According to LDA (VWN)+SOC, Heusler TiNi2Sn (at 8 GPa) has an average DOS within approximately ±0.2 eV of the Fermi level of 0.622 states/eV per atom and an average Fermi velocity of 3.183 10⁵ m/s.
According to DFT-PBEsol, cubic perovskite KMgF3 (at 9 GPa) (remark: doubtful) has a reciprocal of the direction-averaged inverse hole effective mass of 2.228 m_0.